{"compound": "C₅Ti₈ (0001) surface", "space_group": "R3̄m", "system": "outermost layer half a layer of C, subsurface 4 Ti", "method": "r2SCAN", "directionally averaged tensile surface stress [N/m]": 0.3}
{"compound": "IrSSn (001) surface", "space_group": "P2₁/c", "system": "outermost layer S, subsurface Sn, from the bulk band edges", "method": "r2SCAN", "electron affinity χ [eV]": 4.29}
{"compound": "Fe₃F₈·2H₂O (111) surface", "space_group": "P1̄", "system": "outermost layer 2 H, subsurface O, half a layer of F and F, from the bulk band edges", "method": "r2SCAN+U", "electron affinity χ [eV]": 4.82}
{"compound": "MgS", "space_group": "R3m", "system": "(01-12) surface, ending in half a plane of S over Mg, S and Mg, from the bulk band edges", "method": "HSE06", "electron affinity χ [eV]": 2.59}
{"compound": "BiLu₂O₂", "space_group": "I4/mmm", "method": "r2SCAN", "calculated energy band gap [eV]": 0.00, "expt.": "band gap = 0 eV (ThCr2Si2 type, a metal, no gap)"}
{"compound": "cassiterite (O₂Sn)", "method": "r2SCAN", "first-neighbor distance r(Sn–O) [angstrom]": 2.06}
{"compound": "A-La₂O₃", "system": "pair made of substitutional Al on the La site and substitutional N on the O site (Al_La–N_O)", "method": "PBE0", "remark": "the host may rearrange around Al_La–N_O(+7); Al_La–N_O(+7) may not be converged; the host may rearrange around N_O(+7); N_O(+7) may not be converged", "association energy (Al_La⁰ + N_O⁷⁺ ⇌ (Al_La–N_O)⁷⁺, isolated defects minus complex) [eV]": 1.69}
{"compound": "AlAs₃Sr₃ (201) surface", "space_group": "Cmce", "system": "outermost layer Sr, subsurface As, Sr, As, Al, Sr, As and Sr", "method": "r2SCAN+rVV10", "outward shift δz of outer Sr atoms with respect to mid-slab [angstrom]": -0.26}